Simulation summary

[LAK] TaIrNi (P63/mmc): mean atomic volume = 14.4 Å³/atom
[MACE-MPA-0 (machine-learned potential)] BaCaGe2O6 (Fm-3m) (remark: without LO-TO splitting): highest optical phonon frequency at Γ = 685 cm^-1
[HISS] LaAuO2 (R-3m), at 12 GPa: computed band-gap energy = 3.94 eV
[HISS] ZrRuAl (Cmcm): density of states within about 0.2 eV of the Fermi energy = 0.379 states/eV per atom
[r²SCAN] Ag₂InAuSn₂ (No. 115): enthalpy of formation = 0.06 eV atom⁻¹
[GGA-PBEsol] YSbO₃ (No. 160): enthalpy of formation = -2.44 eV atom⁻¹
[PET-OMAD-S (machine-learned potential)] PdAl (No. 166): bulk elastic modulus = 154 GPa
[SevenNet-l3i5 (machine-learned potential)] In₂O₃ (No. 194): frequency of the lowest Γ-point optical mode (negative values denote imaginary frequencies) = 64.45 cm^-1
[r²SCAN] BaCaIr2Ge6 (Amm2): Debye temperature from elastic constants = 283.4 K
[GLLB-SC] BSi₂P (No. 122), +2.4% axial strain along [100] at fixed cross-section: computed smallest direct gap = 0.727 eV
[v2-sregTM] CsPdCl3 (C2/m): computed band-gap energy = 1.73 eV
[r2SCAN+rVV10] La₂Zr₂O₅Te₂ (No. 139): mean atomic volume = 20.5 Å³/atom